Calculated properties

## In₃AlAsSb₃ [Cm]
PET-MAD-S 1.6 (machine-learned potential) results
cell volume per atom: 31.9 Å³/atom

## Mn₃Fe₃Ge₂ [P6̄m2], neutral B interstitial defect, 24 atoms per supercell
DFT (r2SCAN) results
largest atomic shift in the host crystal: 0.224 angstrom